crystal; system; functional; result
post-reaction complex of the gas-phase protolysis NiCl2 + HI → NiClI + HCl; spin triplet; ωB97X-D3(BJ); "Ni-Cl distance (bond that the reaction breaks) 2.42 Å; Ni-Cl Mayer bond order (bond that the reaction breaks) 0.39; H-I distance (bond that the reaction breaks) 4.71 Å; H-I Mayer bond order (bond that the reaction breaks) 0.00; Ni-I distance (bond that the reaction forms) 2.41 Å; Ni-I Mayer bond order (bond that the reaction forms) 1.19"
gas-phase ligand exchange NiCl2 + (CH3)3CNH2 → Ni((CH3)3CNH)Cl + HCl; -; ωB97X-D3(BJ); "Ni-Cl distance (reacting bond in the first reactant) 2.07 Å; Ni-Cl Mayer bond order (reacting bond in the first reactant) 1.15; Hirshfeld charge on the Ni in the first reactant 0.41 e; H-N distance (reacting bond in the second reactant) 1.02 Å; H-N Mayer bond order (reacting bond in the second reactant) 0.99"